DFT results

GeSiCSn (R3m), +1% uniaxial strain along [0001] by DFT (LDA) => calculated band gap 0.00 eV
Ti2GeSiO8 (C2/m, monoclinic), in the Sn2GeSiO8 lattice by HSEsol => calculated band gap 2.41 eV
YScSi2O7 (C2, monoclinic), strained +5.4% in shear between [010] and [100] by hybrid DFT (HSE06) => calculated band gap 6.80 eV
PtTiSi2 (Pmn21, orthorhombic) by DFT-PBEsol => calculated band gap 0.00 eV
trigonal selenium (P3221, trigonal), +1.5% strain applied along the [11-20] axis by HSE06@PBE => calculated band gap 1.06 eV; vs experimental value: unstrained Se (hexagonal, P3121): band gap = 1.74 eV (300 K)
SnGeSi2O8 (Imm2, orthorhombic), +1.5% strain applied along the [010] axis by HSE06@PBE => calculated band gap 4.59 eV
rutile hafnia by DFT-PBEsol => calculated band gap 3.92 eV; vs experimental value: HfO2 (phase not stated): band gap = 5.6 eV (approximate, gate dielectric)
Ag2ScAlO4 (P-3m1, trigonal) by DFT (LDA) => calculated band gap 1.50 eV
cubic strontium fluoride, (110) plane strained biaxially by +2.4%, remaining dimensions unchanged by DFT-PBEsol => calculated band gap 6.58 eV
GaAl2PAs2 (P3m1, trigonal) by GW (G₀W₀@LDA) => calculated band gap 1.54 eV
TaTi3Se8 (P-3m1), +3.6% biaxial strain in the (0001) plane by DFT-PBE => calculated band gap 0.00 eV
Al3GaS6 (R3) by HSE06@PBE => calculated band gap 2.72 eV
WTa3O8 (Pmmm, orthorhombic), +1.6% [100] uniaxial strain, lateral dimensions fixed by LAK => calculated band gap 0.00 eV
cuprite (copper(I) oxide) by GW (G₀W₀@PBEsol) => calculated band gap 1.31 eV; vs experimental value: band gap = 2.1 eV (direct)
ZrGe2SiO8 (Pmmm, orthorhombic) by PBE0@PBE => calculated band gap 3.85 eV
Zn4SSe3 (P3m1, trigonal) by DFT-PBEsol => calculated band gap 1.35 eV
InAlN2 (P3m1), +1% biaxial strain in the (10-10) plane by HSE06@PBE => calculated band gap 1.91 eV; vs experimental value: Al0.5In0.5N (alloy, wurtzite, P63mc): optical gap = 2.56 eV (film, sputtered on sapphire, degenerate n-type 10^20-10^21 cm-3, Burstein-Moss shifted)
Na2Zn3Te4 (P-43m, cubic), (111) plane strained biaxially by +1%, remaining dimensions unchanged by HSE06@PBE => calculated band gap 1.79 eV
TaInAs (C2, monoclinic) by DFT-PBE => calculated band gap 0.00 eV
Ga2AlP3 (P3m1, trigonal) by HSE06@PBE => calculated band gap 2.17 eV
Ga8PAs7 (Pm) by DFT-PBE => calculated band gap 0.30 eV
In4P3As (Cm), +0.5% biaxial strain in the (001) plane by PBEsol+D3 => calculated band gap 0.25 eV
GeSi3C4 (P3m1), +1.5% biaxial strain in the (0001) plane by HSE06@PBE => calculated band gap 2.94 eV
Pb3STe2 (I4/mmm, tetragonal), +1.2% strain applied along the [001] axis by DFT-PBE => calculated band gap 0.30 eV